Computed values

SiO2 with an underlying Si3N4 layer, Si dangling bond (backed by two N and one O) with As in place of the Si (charge 0; 0.4 Å into the amorphous Si3N4 from the interface; nearest its centre are As at 0.0 Å, O at 1.8 Å and N at 1.8 Å) in a stack; PBEsol on HSE06 geometries (remark: atoms' shifts narrowly missed their lab check; one small model of the interface); defect-induced initial-state Si 2p core-level shift for one atom 3.7 Å from the defect center: 0.05 eV; defect-induced initial-state N 1s core-level shift for one atom 3.7 Å from the defect center: -0.08 eV
Si(001)–SiO2 interface model 3, Si vacancy with added 4 H (charge 0; 3.4 Å into the Si from the interface; nearest its centre are H at 1.1 Å, H at 1.2 Å and H at 1.2 Å) in a stack; PBEsol on HSE06 geometries (remark: atoms' shifts narrowly missed their lab check; one small model of the interface); defect-induced initial-state Si 2p core-level shift for one atom 2.5 Å from the defect center: -0.29 eV; defect-induced initial-state Si 2p core-level shift for one atom 2.6 Å from the defect center: -0.29 eV; defect-induced Si 2p core-level binding energy shift (initial-state approximation, mean of 2 atoms at 2.7 Å from the defect centre): -0.35 eV; defect-induced initial-state Si 2p core-level shift for one atom 3.7 Å from the defect center: 0.00 eV; defect-induced initial-state Si 2p core-level shift for one atom 3.8 Å from the defect center: 0.00 eV; defect-induced Si 2p core-level binding energy shift (initial-state approximation, mean of 3 atoms at 3.9 Å from the defect centre): -0.03 eV
nitrided 4H-SiC/SiO2 stack with (0001) and (000-1) interfaces, O vacancy (charge 0; 3.4 Å into the amorphous SiO2 from the interface at the C face (000-1) of 4H-SiC; nearest its centre are Si at 1.2 Å, Si at 1.4 Å and O at 2.2 Å) in a stack; PBEsol on HSE06 geometries (remark: atoms' shifts narrowly missed their lab check; one small model of the interface); defect-induced initial-state Si 2p core-level shift for one atom 3.7 Å from the defect center: 0.21 eV; defect-induced initial-state O 1s core-level shift for one atom 3.8 Å from the defect center: 0.04 eV; defect-induced initial-state Si 2p core-level shift for one atom 3.8 Å from the defect center: 0.08 eV; defect-induced Si 2p core-level binding energy shift (initial-state approximation, mean of 2 atoms at 4.1 Å from the defect centre): 0.03 eV
SiO2/Si0.75Ge0.25(001) strained to Si, Ge vacancy (charge 0; 2.1 Å into the Si0.75Ge0.25 from the interface; nearest its centre are Si at 0.8 Å, Si at 2.1 Å and O at 2.2 Å) in a stack; PBEsol on HSE06 geometries (remark: atoms' shifts narrowly missed their lab check; one small model of the interface; the alloy is an ordered stand-in); defect-induced Si 2p XPS binding energy shift in the initial-state approximation for the one atom of the higher-valued of 2 types located 3.9 Å from the center of the defect: -0.07 eV; defect-induced Si 2p core-level binding energy shift (initial-state approximation, mean of 2 atoms at 4.0 Å from the defect centre): -0.12 eV; defect-induced initial-state Si 2p binding-energy shift for one atom 4.1 Å from the defect center (lower-valued of 2 site types at that distance): -0.05 eV; defect-induced Si 2p XPS binding energy shift in the initial-state approximation for the one atom of the higher-valued of 2 types located 4.1 Å from the center of the defect: 0.01 eV
HfO2/SiO2/Si(001), Si dangling bond (backed by two Si and one O) (charge 0; spin moment 1 μB; 0.6 Å into the Si from the Si/SiO2 interface at the channel's upper face; nearest its centre are Si at 0.0 Å, O at 1.7 Å and Si at 2.3 Å) in a stack; PBEsol on HSE06 geometries (remark: atoms' shifts narrowly missed their lab check; one small model of the interface); defect-induced initial-state Si 2p core-level shift for one atom 0.0 Å from the defect center: 0.19 eV; defect-induced initial-state O 1s core-level shift for one atom 1.7 Å from the defect center: 0.02 eV; defect-induced Si 2p core-level binding energy shift (initial-state approximation, mean of 2 atoms at 2.3 Å from the defect centre): 0.09 eV; defect-induced initial-state O 1s core-level shift for one atom 3.1 Å from the defect center: 0.08 eV; defect-induced initial-state Si 2p core-level shift for one atom 3.1 Å from the defect center: -0.03 eV; defect-induced initial-state O 1s core-level shift for one atom 3.4 Å from the defect center: 0.04 eV
SiO2 on relaxed Si0.25Ge0.75(001), Ge dangling bond (backed by two Si and one Ge) with added F (charge 0; 0.6 Å into the Si0.25Ge0.75 from the interface; nearest its centre are F at 0.9 Å, Ge at 0.9 Å and Si at 2.7 Å) in a stack; PBEsol on HSE06 geometries (remark: atoms' shifts narrowly missed their lab check; one small model of the interface; the alloy is an ordered stand-in); defect-induced initial-state Si 2p core-level shift for one atom 3.3 Å from the defect center: -0.01 eV; defect-induced initial-state Si 2p core-level shift for one atom 3.7 Å from the defect center: 0.02 eV; defect-induced initial-state O 1s core-level shift for one atom 3.8 Å from the defect center: -0.03 eV; defect-induced initial-state Si 2p core-level shift for one atom 3.9 Å from the defect center: -0.14 eV; defect-induced initial-state O 1s core-level shift for one atom 3.9 Å from the defect center: -0.08 eV; defect-induced initial-state Ge 2p core-level shift for one atom 4.1 Å from the defect center: 0.04 eV